crystal & theory & remark & formation energy referenced to gas-phase CH$_4$, H$_2$O and H$_2$ [eV] \\
\hline
CH$_3$O on Ir(111) & rev-vdW-DF2 & this method missed its lab check & 1.13 \\